CuTiGeAs [P4/nmm, no. 129] | r²SCAN | net magnetization: 0.00 Bohr magnetons per atom
Mo4Nb3Ti2 [P-3m1, no. 164] | r²SCAN | net magnetization: 0.00 Bohr magnetons per atom
InSb4Te7 [P-3m1, no. 164] | r²SCAN+rVV10 | net magnetization: 0.00 Bohr magnetons per atom
α-CrCdO4 | HSE06+D3 | net magnetization: 0.00 Bohr magnetons per atom
NiGeB2O6 [R-3, no. 148] | r²SCAN+U (remark: the magnetic order is undecided) | net magnetization: 0.20 Bohr magnetons per atom
Sn3Te4 [R-3m, no. 166] | vdW-DF3-opt2 | net magnetization: 0.00 Bohr magnetons per atom
CdCu2GeTeSe3 [Cm, no. 8] | r²SCAN | net magnetization: 0.00 Bohr magnetons per atom
In2Au2Cs [C2/m, no. 12] | r²SCAN | net magnetization: 0.00 Bohr magnetons per atom
Zn4MgSe5 [P3m1, no. 156] | HSE06 | net magnetization: 0.00 Bohr magnetons per atom
CuV2P3O12 [C2, no. 5] | r²SCAN+U | net magnetization: 0.11 Bohr magnetons per atom
CsTlO2 [P63/mmc] | r²SCANh | net magnetization: 0.00 Bohr magnetons per atom
CoBa3O5 [P4/ncc, no. 130] | r²SCAN | net magnetization: 0.00 Bohr magnetons per atom
Ho2RuZn3 [R-3m] | r²SCAN (remark: 4f moments left out) | net magnetization: 0.00 Bohr magnetons per atom
CdK2O2 [Pbcn, no. 60] | r²SCAN | net magnetization: 0.00 Bohr magnetons per atom
Ag2GeTeSe2 [Imm2, no. 44] | r²SCAN | net magnetization: 0.00 Bohr magnetons per atom
HgCdTeSe [R3m] | r²SCAN+rVV10 | net magnetization: 0.00 Bohr magnetons per atom
NbMoS4 [P-6m2] | rev-vdW-DF2 | net magnetization: 0.00 Bohr magnetons per atom
Fe2YSiC [Cmcm, no. 63] | r²SCAN | net magnetization: 0.00 Bohr magnetons per atom
Bi4Hf5 [I4/m, no. 87] | r²SCAN+rVV10 | net magnetization: 0.21 Bohr magnetons per atom
Ag7Pt5 [Pm, no. 6] | r²SCAN+D4 | net magnetization: 0.00 Bohr magnetons per atom
GaBi4Te7 [P-3m1, no. 164] | r²SCAN+rVV10 | net magnetization: 0.00 Bohr magnetons per atom
Pd3Li4 [R-3m, no. 166] | vdW-DF-cx | net magnetization: 0.00 Bohr magnetons per atom
TiRaO3 [Amm2, no. 38] | r²SCAN | net magnetization: 0.00 Bohr magnetons per atom
Ni2Co3Y [P6/mmm, no. 191] | r²SCAN | net magnetization: 0.96 Bohr magnetons per atom